Formula  System  Method  Length of the shortest adsorbate-to-surface F-Y bond [angstrom]  Length of the shortest adsorbate-to-surface B-O bond [angstrom]  Largest change in boron-fluorine bond length on adsorption [angstrom]
BF3 adsorbed on the hydroxylated bixbyite Y2O3 (111) surface (3.1 bridging OH nm⁻²)  intact molecule, surface coverage 0.52 nm^-2  r2SCAN+rVV10  2.39  1.41  0.171